First-principles data

BN (P-6m2, #187) (+1.5% isotropic strain within the (0001) plane) was studied in r²SCAN+rVV10, where its E(ε) − E(0) equals 13.15 meV per atom and its average of the two in-plane principal stresses (tension taken as positive) equals 15.93 GPa.